Simulation summary

1. Ni2Mn2Co2CuFe [P4mm]: PET-OMat-S (machine-learned potential) energy of mixing from FeCoMnNi and CuCoMnNi in the P4mm structure -6.693 meV/atom